First-principles data

Sc$_{2}$Zr$_{3}$Ni$_{2}$ in C2/m, monoclinic | r²SCAN | lattice constant a 11.09 Å | lattice constant b 3.299 Å | lattice constant c 8.178 Å | density 5.773 g/cm³ | mean distance to the nearest neighbour 2.621 Å | β of the conventional cell 112.4 °
Ba2Cu6P3 in P-62m, (10-10) surface, 13.3 Å film | r²SCAN | work function 2.45 eV
ordered InTe$_{0.25}$S$_{0.75}$ in Pm, monoclinic | r²SCAN | lattice constant a 4.909 Å | lattice constant b 4.086 Å | lattice constant c 10.89 Å | β of the conventional cell 91.35 °
Mg$_{2}$AgInTe$_{4}$ in I$\bar{4}$2m, tetragonal, substitutional scandium impurity at the indium site (Sc$_\text{In}$), substitution level 1/5 | r2SCAN+rVV10 | substitution energy -1.71 eV